Computed values

a-Bi-Ta-Te-O (cation ratio Bi:Ta:Te = 22:17:61) | r2SCAN+rVV10 (remark: a learned potential made the glass) | density 6.619 g/cm³ | Young's modulus 54.069 GPa | mean coordination of the cations 4.711 | mean bond length 2.066 Å | formation energy -1.554 eV/atom
amorphous Hf59Nb23Al18 oxide | r2SCAN+rVV10 (remark: a learned potential made the glass) | density 7.491 g/cm³ | Young's modulus 151.326 GPa | mean coordination of the cations 6.118 | mean bond length 2.045 Å | formation energy -3.425 eV/atom
a-Zn-Hf-In-Ge-O (cation ratio Zn:Hf:In:Ge = 54:19:16:11) | r2SCAN+rVV10 (remark: a learned potential made the glass) | density 6.568 g/cm³ | Young's modulus 94.175 GPa | mean coordination of the cations 4.873 | mean bond length 2.029 Å | formation energy -2.123 eV/atom
amorphous indium-arsenic-selenium (18 at.% In, 22 at.% As and 60 at.% Se) | r2SCAN+rVV10 (remark: a learned potential made the glass) | density 4.91 g/cm³